First-principles data

1. Ta4CrFe3 (P4/mmm): DFT-r2SCAN electronic DOS in a window of about ±0.4 eV centered on the Fermi energy 0.715 states/eV per atom, near-EF spin polarization 22.25 %, maximum site-projected spin moment 1.745 Bohr magnetons
2. VSn2Se6 (C2/m): r2SCAN+D3(BJ) minimum first-shell distance around V 2.544 Å, longest V–neighbour distance in the first coordination sphere 2.561 Å
3. CuAlOSe (P4/nmm), pressurized to 2 GPa: r2SCAN+rVV10 electronic DOS in a window of about ±0.2 eV centered on the Fermi energy 0.192 states/eV per atom
4. VMoPd8 (P4/m): DFT-r2SCAN electronic DOS in a window of about ±0.2 eV centered on the Fermi energy 0.825 states/eV per atom, Voigt–Reuss–Hill shear modulus 76.84 GPa, VRH Young's modulus 205.5 GPa, C11 295.1 GPa, C12 142.8 GPa, C13 185.6 GPa